Calculated properties

Y2MoO4(SeO3)2 (P-1) | r²SCAN | hole effective mass at 5° from the b axis 7.0 mₑ | m_h* (15° from a*) 12 mₑ | m_h* (11° from c*) 24 mₑ
CaMg2Al (Cmcm) | r²SCAN | minimum Mg–Al interatomic distance 2.89 angstrom | minimum Ca–Al interatomic distance 3.20 angstrom